Relaxed structures from a DFT study of an O vacancy near the interface of amorphous HfO2 on amorphous In2O3

They can include metastable forms and reference structures, such as a clean host or a free molecule. Learned potentials proposed many of the starting structures, and made any amorphous part.

A periodic cell (Hf80In104O315), relaxed in HSE06:
499
Lattice="11 11 0 -11 11 0 0 0 26.2338" pbc="T T T"
O -0.12 9.496 0.039
O -0.124 20.491 0.031
Hf -3.283 8.118 0.236
Hf 7.718 8.119 0.244
Hf -5.442 5.514 0.345
O -1.486 7.165 0.294
O -5.215 9.465 0.3
O 5.799 9.462 0.286
O -1.482 18.154 0.294
O -0.016 4.545 0.44
O 0.005 15.544 0.417
Hf -5.464 16.527 0.351
O 3.866 17.467 0.527
In 1.769 5.698 0.644
O 3.841 6.476 0.551
In -1.161 11.24 0.627
In 9.834 11.226 0.631
O -9.949 11.849 0.577
O 1.061 11.852 0.575
In 1.796 16.68 0.589
O 7.743 11.839 0.739
O -3.26 11.853 0.746
O 2.712 3.682 1
O 2.724 14.673 0.998
O -8.259 9.713 1.108
O 2.76 9.704 1.103
In 0.77 2.888 1.422
In -6.775 8.315 1.392
In 4.262 8.319 1.412
In 5.739 11.348 1.401
In -5.272 11.362 1.399
In 0.778 13.904 1.437
O -4.488 7.132 1.631
O 6.484 7.15 1.638
O -7.214 12.298 1.611
O 3.797 12.288 1.611
O -2.365 9.334 1.695
O 8.659 9.31 1.703
O -1.088 1.95 1.911
In -0.296 8.341 1.923
O -1.083 12.96 1.909
In -0.266 19.312 1.913
In -3.043 13.848 2.041
In 7.956 13.848 2.044
O 1.476 7.256 2.12
O -5.429 15.629 2.121
O 5.568 15.615 2.115
O 1.513 18.223 2.08
In 2.125 11.162 2.447
In -8.882 11.166 2.463
O -4.879 13.038 2.632
O 6.128 13.024 2.631
In -6.802 14.094 2.707
In 4.21 14.077 2.714
O 1.037 4.776 2.915
O 1.036 15.738 2.921
O -2.711 4.713 2.993
O -2.678 15.721 2.954
O 0.225 10.17 3.098
O 0.234 21.15 3.083
O 5.665 10.208 3.242
O 1.37 1.964 3.3
In -3.562 9.212 3.335
O -5.378 10.232 3.251
O 1.376 12.95 3.302
In -4.429 5.901 3.426
O -6.806 7.599 3.368
O 4.181 7.611 3.392
In 7.492 9.208 3.371
In -4.384 16.896 3.43
In -0.833 5.311 3.599
In -0.815 16.296 3.639
O -1.046 7.394 3.687
In 2.355 6.486 3.83
In 2.362 17.447 3.801
O -0.895 18.405 3.761
In -0.704 1.442 3.937
In -0.699 12.441 3.93
O -2.735 13.015 4.112
O 8.268 13.029 4.106
O 3.492 4.537 4.183
O 3.505 15.526 4.183
O 7.249 7.546 4.46
O -3.897 7.587 4.47
O -8.32 10.577 4.528
O 2.714 10.599 4.494
In -4.666 11.986 4.568
In 6.371 11.981 4.571
O -0.558 3.43 4.742
In 1.577 3.635 4.676
O -6.64 13.044 4.65
O 4.387 13.05 4.664
In 1.603 14.595 4.689
O -0.54 14.403 4.773
In -6.777 9.074 4.867
In 4.24 9.098 4.865
O -3.137 10.443 4.94
O 7.937 10.463 4.937
In 0.817 20.576 5.04
In 0.85 9.664 5.066
O 2.235 8.083 5.345
O 2.254 19.028 5.31
O -4.53 5.016 5.401
O -4.556 16.01 5.404
In -2.653 3.584 5.549
O 1.306 5.61 5.618
In -2.101 7.49 5.561
In -2.652 14.539 5.583
O 1.292 16.562 5.6
In -1.975 18.473 5.636
O -0.272 0.47 5.696
O -1.72 5.489 5.72
O -0.304 11.457 5.698
O -1.727 16.442 5.702
In -6.193 14.759 5.804
In 4.826 14.765 5.829
O 5.146 10.723 6.13
In -7.789 11.907 6.138
In 3.256 11.904 6.146
O -5.91 10.752 6.184
O -4.296 13.388 6.228
O 6.732 13.404 6.23
O -0.701 8.873 6.333
O 1.83 2.572 6.44
O 1.817 13.532 6.468
O -0.601 19.88 6.463
O 4.672 7.946 6.628
O -6.332 7.997 6.646
In -2.046 10.578 6.641
In 9.03 10.519 6.659
In 2.681 6.784 7.033
In 2.631 17.688 7.008
In -0.204 5.03 7.092
In 6.069 6.343 7.132
In -4.955 6.391 7.108
In -0.189 15.865 7.056
O 4.207 5.246 7.223
O -3.35 7.824 7.194
O 7.657 7.846 7.159
O 4.246 16.283 7.191
O -1.305 3.166 7.445
O -1.34 14.036 7.434
In 0.343 1.591 7.531
O 1.975 10.885 7.538
O -6.781 13.396 7.451
O 4.255 13.396 7.453
O -9.096 10.934 7.63
In 0.391 12.44 7.577
In 6.016 12.348 7.836
In 5.781 9.324 7.876
In -5.309 9.376 7.918
In -5.011 12.378 7.865
O 7.446 10.758 8.046
O -3.6 10.768 8.088
O 1.616 5.103 8.189
O 1.639 15.957 8.169
In 0.021 8.83 8.346
O -0.874 17.375 8.341
O -0.802 6.666 8.359
O -0.838 10.913 8.37
O 10.157 11.093 8.39
In 2.982 3.638 8.543
O -3.681 5.161 8.624
O 1.754 7.801 8.63
In 2.918 14.444 8.625
O -3.68 16.111 8.584
O 1.697 18.656 8.567
In 0.423 20.263 8.588
O 4.738 10.904 8.928
O -6.313 10.99 9.009
In -2.773 7.135 9.142
O 6.017 7.612 9.067
O -5.017 7.685 9.119
In -2.672 18.134 9.06
In -2.298 3.475 9.341
In -2.259 14.461 9.34
O 1.505 2.21 9.366
O 1.521 12.971 9.415
In 2.623 10.997 9.629
In -8.352 11.381 9.622
O -4.4 13.372 9.597
O 6.661 13.361 9.558
In 0.748 17.009 9.74
O -1.39 19.838 9.672
In 0.799 6.068 9.826
O -1.498 8.843 9.786
O -0.555 4.422 9.939
O -0.462 15.248 9.931
In -2.391 10.778 10.037
In 8.665 10.769 9.971
O 4.069 4.213 10.169
O 4.046 15.169 10.166
In 6.032 15.442 10.153
In -4.932 15.466 10.154
O -9.604 9.962 10.432
O -1.648 1.808 10.618
O -1.697 12.75 10.593
O 6.741 9.947 10.745
O -4.376 10.015 10.85
In 5.645 11.725 10.769
In -5.433 11.849 10.848
In 0.326 2.924 11.074
In 5.768 7.955 11.128
In 0.418 13.843 11.124
O -3.067 7.285 11.234
O 3.682 7.38 11.152
In -5.332 7.965 11.174
O 3.697 12.091 11.186
O -3.028 18.266 11.153
O -3.178 4.221 11.292
O -7.4 12.159 11.339
O -3.13 15.223 11.275
O 3.576 18.411 11.271
O 0.578 7.327 11.444
O 0.473 18.151 11.441
O 1.667 4.82 11.518
In 2.227 8.777 11.481
O 1.672 15.767 11.528
O -5.263 5.857 11.706
O 5.798 5.859 11.724
In -1.288 19.257 11.799
In -1.286 8.261 11.891
In 2.002 19.581 11.866
In 3.708 5.425 11.954
O 9.049 10.273 12.043
In 3.657 16.396 11.952
O -2.026 10.258 12.132
O 6.742 12.128 12.441
In -2.696 13.549 12.404
In 8.261 13.553 12.413
O -4.288 12.206 12.488
O 0.963 1.621 12.697
In -3.326 5.814 12.74
In -3.278 16.821 12.716
O -0.747 3.708 12.848
O 1.156 12.746 12.781
O -0.767 14.665 12.836
In 3.218 13.085 12.906
In 0.272 5.537 12.97
In -7.957 13.242 13.05
In 0.245 16.507 12.987
O 5.811 8.702 13.134
O -6.556 14.708 13.104
O 4.405 14.702 13.127
O -5.217 8.651 13.18
In 7.214 10.234 13.225
In -3.936 10.256 13.164
In 10.52 11.028 13.266
O 0.193 20.077 13.282
O -1.474 6.713 13.392
O 3.055 9.002 13.438
O -1.482 17.777 13.383
O 0.072 9.002 13.456
O -7.905 9.1 13.548
In -0.932 10.735 13.846
O -1.725 12.605 14.022
O 9.275 12.574 13.983
O 3.99 6.088 14.138
O 7.171 14.454 14.135
O 1.62 3.931 14.199
O -3.791 14.443 14.156
O 3.982 17.095 14.185
O 1.456 15.13 14.314
O 3.667 11.925 14.541
Hf 0.178 13.648 14.538
O -4.231 16.971 14.549
Hf 0.117 2.678 14.585
O -4.264 5.977 14.58
O -7.342 12.027 14.601
Hf -6.517 8.112 14.732
Hf 4.482 8.103 14.656
O -2.318 9.283 14.715
O 8.707 9.284 14.671
In 2.189 10.368 14.679
O 0.812 17.574 14.724
O 0.767 6.372 14.823
In -8.751 10.461 14.827
Hf -5.569 15.308 14.784
Hf 5.373 15.324 14.804
O 0.51 0.585 15.092
O -4.11 11.339 15.147
O 6.89 11.359 15.13
O 0.523 11.535 15.139
Hf -0.554 19.071 15.115
Hf -0.528 7.945 15.193
Hf 2.471 5.492 15.532
Hf 2.406 16.552 15.532
O -1.337 3.627 15.644
Hf -3.043 13.219 15.623
Hf 7.917 13.207 15.589
O 1.199 8.835 15.742
O -1.306 14.607 15.654
O 1.181 19.916 15.743
O -4.847 8.401 15.828
O 6.131 8.386 15.788
O 3.612 3.846 15.924
O 3.567 14.882 15.925
O 3.805 9.743 16.018
O -7.135 9.788 16.07
Hf -6.068 11.634 16.198
Hf 4.891 11.599 16.168
O 5.876 13.603 16.235
O -1.81 6.49 16.283
O 3.342 7.19 16.302
O -5.082 13.61 16.259
O -1.763 17.54 16.256
O 3.315 18.242 16.339
Hf -3.851 17.838 16.407
Hf -3.878 6.818 16.451
Hf -2.96 10.05 16.528
Hf 8.073 10.085 16.469
O 0.894 2.466 16.592
O -1.839 11.782 16.553
O 9.133 11.84 16.569
O 0.929 13.448 16.569
O -5.32 5.347 16.708
O -5.287 16.353 16.669
O -0.994 9.286 16.901
O -0.973 20.386 16.897
Hf -1.631 4.713 17.293
Hf -1.596 15.742 17.262
Hf 0.081 0.79 17.386
O 1.784 5.059 17.381
Hf 2.304 8.549 17.368
O 6.221 10.689 17.443
Hf 0.123 11.794 17.397
O 1.732 16.084 17.381
Hf 2.237 19.559 17.4
O -2.993 3.218 17.456
O -4.763 10.718 17.497
O -2.957 14.239 17.473
O -7.332 12.176 17.636
O 3.639 12.153 17.601
Hf 2.566 14.152 17.631
Hf 2.581 3.124 17.651
O 7.809 8.383 17.733
O -3.22 8.352 17.775
O -9.495 10.448 17.898
O 1.482 10.405 17.929
Hf -4.755 15 17.988
Hf 6.22 14.974 17.999
O 0.683 7.487 18.12
O 0.64 18.511 18.143
O -3.361 16.626 18.227
O -3.375 5.593 18.255
O 4.393 14.409 18.565
O -6.592 14.454 18.559
O -0.381 4.452 18.77
Hf -1.059 8.601 18.835
O -2.52 10.357 18.817
O 8.463 10.386 18.813
O -0.395 15.452 18.778
Hf -1.114 19.626 18.802
O 1.503 1.696 18.946
O 1.504 12.696 18.938
O -0.911 1.551 19.036
O -0.91 12.545 19.032
Hf -4.437 9.662 19.143
Hf 6.559 9.681 19.11
O -7.838 9.063 19.203
O 3.214 9.065 19.183
Hf 1.217 5.83 19.353
O -5.182 7.838 19.4
O 5.844 7.85 19.399
Hf -8.079 11.166 19.384
Hf 2.922 11.164 19.376
Hf 1.193 16.835 19.371
O 2.141 3.9 19.641
O 3.14 6.302 19.578
O 2.127 14.908 19.635
O 3.121 17.3 19.577
O -1.968 7.191 19.911
O -6.035 10.709 19.936
O 4.978 10.753 19.905
O -1.963 18.198 19.905
Hf 0.247 2.932 20.13
Hf 0.238 13.931 20.127
O -4.855 15.458 20.079
O 6.116 15.455 20.085
Hf -3.871 6.388 20.224
Hf -3.857 17.393 20.217
O -0.521 20.885 20.249
O -0.51 9.893 20.269
Hf -2.043 11.572 20.429
Hf 8.952 11.582 20.434
Hf -6.993 7.686 20.519
Hf 4.025 7.686 20.523
Hf -6.896 14.656 20.528
Hf 4.083 14.652 20.531
O 0.473 7.428 20.627
O -3.783 12.776 20.615
O 7.218 12.789 20.622
O 0.489 18.41 20.664
O -7.33 12.694 20.796
O 3.652 12.692 20.806
O -3.803 10.22 21.066
O 7.191 10.227 21.06
O 0.284 4.904 21.173
O -9.082 10.747 21.219
O 1.929 10.732 21.215
O 0.277 15.897 21.181
O -1.389 2.45 21.343
O -2.58 5.119 21.293
O -1.397 13.449 21.338
O -2.572 16.123 21.294
O 5.474 6.649 21.511
O -5.539 6.651 21.512
Hf 5.64 11.761 21.547
Hf -5.358 11.758 21.552
Hf 0.842 9.082 21.748
Hf 0.833 20.089 21.739
Hf -1.102 6.517 21.842
Hf -3.558 14.48 21.837
Hf 7.432 14.484 21.85
Hf -1.104 17.521 21.848
O 1.105 2.464 21.994
O 3.21 4.702 21.979
O -3.205 7.562 22.025
O 1.097 13.459 21.992
O 3.195 15.703 21.984
O -3.198 18.566 22.02
O 2.769 8.063 22.051
O -5.617 13.838 22.145
O 2.765 19.071 22.056
O 5.372 13.837 22.15
O -1.672 11.096 22.382
O 9.334 11.097 22.381
O -0.993 8.495 22.653
O -6.738 10.926 22.747
O 4.267 10.921 22.739
O -0.995 19.502 22.654
Hf -8.509 12.066 22.817
Hf 2.491 12.063 22.812
Hf -2.953 9.537 22.898
Hf 8.043 9.539 22.892
Hf 1.33 4.439 23.005
Hf 1.318 15.434 23.012
O -4.558 4.781 23.198
O 0.682 6.454 23.169
O -4.548 15.777 23.196
O 0.663 17.445 23.193
Hf -0.754 1.763 23.282
Hf -0.758 12.76 23.278
Hf -4.559 6.806 23.382
Hf 6.463 6.798 23.388
O -4.217 11.3 23.524
O 6.789 11.302 23.525
O -2.783 13.742 23.502
O 8.221 13.753 23.512
O -4.85 8.833 23.648
O 6.15 8.829 23.636
Hf -6.567 15.395 23.631
Hf 4.424 15.393 23.631
O 1.134 9.01 23.849
O -10.162 11.582 23.828
O 0.836 11.575 23.817
O -7.982 13.81 23.823
O 3.007 13.81 23.824
O 1.131 20.018 23.84
O -1.725 6.235 23.927
O -1.75 17.244 23.927
O -0.221 3.626 24.005
O 4.55 6.435 23.985
Hf 2.6 7.293 24.025
O -0.236 14.625 24.002
O 4.533 17.436 23.973
Hf 2.594 18.302 24.019
O 2.506 5.21 24.484
O 2.496 16.212 24.497
Hf -5.98 10.299 24.555
Hf 5.024 10.292 24.551
Hf -0.537 7.848 24.706
Hf -0.539 18.851 24.704
O -2.425 8.984 24.81
O 8.566 8.98 24.811
O -7.508 8.925 24.923
O 3.495 8.923 24.916
O -7.845 11.448 24.884
O 3.157 11.445 24.875
O -1.624 12.091 25.015
O 9.38 12.094 25.018
Hf -3.543 12.747 25.106
Hf 7.456 12.739 25.107
In -1.564 4.687 25.321
In -1.565 15.7 25.329
O -4.126 6.557 25.409
O -4.128 17.555 25.424
Hf -9.238 10.13 25.54
Hf 1.77 10.126 25.543
O -6.014 14.901 25.529
O 4.989 14.895 25.522
O 1.246 7.297 25.614
O -5.497 12.124 25.595
O 5.504 12.117 25.596
O 1.251 18.317 25.61
In 3.572 13.247 25.89
In -7.431 13.256 25.889
O -3.109 3.546 26.188
O -3.1 14.544 26.181
